DFT results

formula & symmetry & case & expt. & functional & result \\
\hline
Au$_2$AgZn$_4$ & R-3m & - & - & r2SCAN+SOC & electronic DOS in a window of about ±0.2 eV centered on the Fermi energy 0.259 states/eV per atom \\
ZrWGe & P-62m & - & - & GGA-PBEsol & electronic DOS in a window of about ±0.2 eV centered on the Fermi energy 1.047 states/eV per atom; G$_H$ 82.81 GPa; VRH Young's modulus 217.2 GPa; C$_{11}$ 298.6 GPa; C$_{12}$ 147.8 GPa; C$_{13}$ 152.0 GPa \\
Nb$_2$W & I4/mmm & - & - & rMS-RPBEl & electronic DOS in a window of about ±0.2 eV centered on the Fermi energy 0.978 states/eV per atom; mean carrier speed at the Fermi energy 5.314 10⁵ m/s \\
ZrHfPt & P4/nmm & - & - & AM05 & electronic DOS in a window of about ±0.2 eV centered on the Fermi energy 0.516 states/eV per atom \\
LaPtNiSn & R3m & - & - & DFT-LDA & electronic DOS in a window of about ±0.2 eV centered on the Fermi energy 0.605 states/eV per atom; mean carrier speed at the Fermi energy 4.527 10⁵ m/s \\
TiReSeTe3 & P3m1 & - & - & r²SCAN & electronic DOS in a window of about ±0.2 eV centered on the Fermi energy 0.471 states/eV per atom; spin polarisation near the Fermi level 6.42 % \\
D03 triiron aluminide & - & (111) biaxial strain, ε$_∥$ = +3.6%, ε$_⊥$ = 0 & unstrained Fe3Al (D03, Fm-3m): ordered moment = 2.14 μB (for Fe, the other Fe site, not Fe1) & r²SCAN & electronic DOS in a window of about ±0.2 eV centered on the Fermi energy 0.792 states/eV per atom; mean carrier speed at the Fermi energy 3.285 10⁵ m/s; spin polarisation near the Fermi level -58.93 %; maximum site-projected spin moment 2.786 μ_B; strain-induced change in total energy 30.11 meV per atom; average in-plane stress (σ$_{xx}$ + σ$_{yy}$)/2 (tensile > 0) 10.46 GPa \\
NbP (niobium monophosphide) & Pnma & keeping the WP lattice & - & r²SCAN & electronic DOS in a window of about ±0.2 eV centered on the Fermi energy 0.326 states/eV per atom \\
Sr2Fe2OS2H2 & I4/mmm & on the lattice of Sr2Fe2OS2F2 & - & r²SCAN & electronic DOS in a window of about ±0.2 eV centered on the Fermi energy 0.248 states/eV per atom; spin polarisation near the Fermi level -99.80 %; maximum site-projected spin moment 3.432 μ_B \\
Ti2As & P4/nmm & on the lattice of Sc2As & - & GGA-PBEsol & electronic DOS in a window of about ±0.2 eV centered on the Fermi energy 1.168 states/eV per atom \\
Ta$_2$Ru$_2$CN$_3$ & Pmm2 & - & - & vdW-DF-cx & electronic DOS in a window of about ±0.2 eV centered on the Fermi energy 0.500 states/eV per atom \\
TaMo$_5$ & Cmmm & (001)-plane biaxial strain: +1% & - & AM05 & electronic DOS in a window of about ±0.2 eV centered on the Fermi energy 0.511 states/eV per atom \\